We ran r2SCAN meta-GGA on tetragonal Rh3Ir (P4/mmm, tetragonal) and found that its bandgap calculated with spin–orbit coupling (SOC) is 0.00 eV.

When tetragonal Ag2PbCdF8 (I-4m2, tetragonal) is calculated with r2SCAN meta-GGA, the bandgap calculated with spin–orbit coupling (SOC) is 0.00 eV.